DFT results

Formula  Space group  Case  Method  Remark  Result
AlN  -  pair made of Ca substituting for Al and Li substituting for Al, charge 0, spin 1/2, about C1 symmetry, nucleus: Li with 4 N at 1.87 to 2.04 Å, part of the defect, 2.04 Å from the atom with the most spin  DD-PBE0 on HSE06 geometries  -  isotropic hyperfine constant a(⁷Li) -4.71 MHz; anisotropic ⁷Li hyperfine constant b (A∥ = a + 2b) -2.40 MHz; spin-up minus spin-down electron count in the atom's Voronoi cell 0.046 electrons
MgO  -  pair made of Li substituting for Mg and Ti substituting for Mg, charge 0, spin 1/2, about Cs symmetry, nucleus: Li with 6 O at 2.08 to 2.24 Å, part of the defect, 3.0 Å from the atom with the most spin  HSE06  -  isotropic hyperfine constant a(⁷Li) -0.09 MHz; anisotropic ⁷Li hyperfine constant b (A∥ = a + 2b) 1.08 MHz; ⁷Li quadrupole coupling constant (QCC) -0.02 MHz; spin-up minus spin-down electron count in the atom's Voronoi cell 0.001 electrons
β-Ga2O3  C2/m  Li on Ga's site next to a vacancy of O, charge -1, spin 1/2, on the O site with 3 Ga at a mean 1.91 Å and the Ga site with 6 O at a mean 2.00 Å, about C1 symmetry, nucleus: Li with 5 O at 1.93 to 2.25 Å, part of the defect, 3.45 Å from the atom with the most spin  HSE06  this charge is never the stable one  isotropic hyperfine constant a(⁷Li) 0.46 MHz; anisotropic ⁷Li hyperfine constant b (A∥ = a + 2b) 1.11 MHz; ⁷Li quadrupole coupling constant (QCC) -0.17 MHz; spin-up minus spin-down electron count in the atom's Voronoi cell 0.034 electrons